Simulation summary

formula	symmetry	case	method	remark	net atomic charge of Au from Bader analysis, defect charge state -1 [e]
rhombohedral YOF	R-3m	interstitial Au	r2SCAN meta-GGA	the guest may have taken a host atom's site	-0.61